Task: estimate the r2SCAN meta-GGA result for tetragonal RbFeBr$_{3}$ (I4/mmm, no. 139).
Answer: ρ$_{calc}$ 3.14 g/cm3 and crystal binding energy relative to isolated atoms 3.09 eV atom⁻¹